First-principles data

r2SCAN+rVV10 predicts that C$_2$H$_4$ on clean anatase TiO$_2$(101) (coverage 0.86 per nm², intact) has a net Bader charge on the adsorbate of 0.05 e and a vacuum level shift on adsorption of -0.30 eV. r2SCAN+rVV10 predicts that N$_2$ adsorbate on hydroxylated rutile SnO$_2$(110) with surface densities of 4.7 nm⁻² terminal OH and 4.7 nm⁻² bridging OH (coverage 0.78 per nm², intact) has a net Bader charge on the adsorbate of 0.00 e and a vacuum level shift on adsorption of -0.03 eV. rev-vdW-DF2 gives Co(tmeda)(CH3)Cl adsorbed on Al/Co-terminated CoAl(110) (tmeda: tetramethylethylenediamine) (remark: some starts fell apart, so it may be short-lived) a net Bader charge on the adsorbate of -0.94 e, a work function change on adsorption (one adsorbate per 1.6 nm²) of -1.53 eV and a highest harmonic wavenumber of the adsorbate of 3055 cm-1. rev-vdW-DF2 gives PF$_2$(ads) on hex. MoSi$_2$(10$\bar{1}$1) (Si-term.) (remark: the surface itself rearranges) a net Bader charge on the adsorbate of -0.55 e, a work function change on adsorption (one adsorbate per 1.07 nm²) of 0.04 eV and a highest harmonic wavenumber of the adsorbate of 772 cm-1. r2SCAN+rVV10 predicts that NH3 adsorbed on bare hexagonal La2O3(0001) (coverage 0.83 per nm², intact) has a net Bader charge on the adsorbate of 0.04 e and a vacuum level shift on adsorption of -0.52 eV. rev-vdW-DF2 gives MoO(OH)Br$_2$ on β-Mo$_2$N(001) with both Mo and N atoms in the terminating layer a net Bader charge on the adsorbate of -1.24 e, a work function change on adsorption (one adsorbate per 1.08 nm²) of 0.19 eV and a highest harmonic wavenumber of the adsorbate of 3568 cm-1. rev-vdW-DF2 predicts that CH4 adsorbed on Al-terminated RuAl(100) precovered with 5.6 CH3 per nm² (1.07 nm² cell) has a net Bader charge on the adsorbate of -0.01 e, a work function change on adsorption of -0.09 eV and a highest harmonic wavenumber of the adsorbate of 3062 cm-1. r2SCAN+rVV10 gives adsorbed HfI$_4$ on bare Ru(0001) (coverage 0.99 per nm², intact) (remark: partly dissociated, with a bond stretched by over 18%) a net Bader charge on the adsorbate of 0.06 e and a work function change on adsorption of -1.29 eV. rev-vdW-DF2 gives Co/Si-terminated CoSi$_2$(110) with adsorbed Co(PF$_3$)$_3$ a net Bader charge on the adsorbate of -0.31 e, a work function change on adsorption (one adsorbate per 1.62 nm²) of 0.19 eV and a highest harmonic wavenumber of the adsorbate of 855 cm-1. r2SCAN+rVV10 gives O* on clean Ir(111) (coverage 0.98 per nm²) a net Bader charge on the adsorbate of -0.81 e, a work function change on adsorption of 0.06 eV and a magnitude of the adsorbate's Hirshfeld spin moment of 0.00 μB. rev-vdW-DF2 gives H adatom on Rh(111) precovered with 11.9 H atoms per nm² (1.01 nm² cell) a net Bader charge on the adsorbate of -0.15 e, a work function change on adsorption of -0.01 eV and a highest harmonic wavenumber of the adsorbate of 1141 cm-1. r2SCAN+rVV10 predicts that N$_2$O on an amorphous Al$_2$O$_3$ film surface with [OH] = 7.2 nm⁻² (coverage 0.90 per nm², intact) (remark: one small patch, and a learned potential made the glass; the surface is metastable, as it has a lower form) has a net Bader charge on the adsorbate of -0.02 e and a vacuum level shift on adsorption of 0.07 eV.